DFT results

Fr8Hg2AsP3 (space group Pm) / HSE06 hybrid DFT / energy of mixing from Fr4HgP2 and Fr4HgAs2 in the R-3m structure: 0.519 meV/atom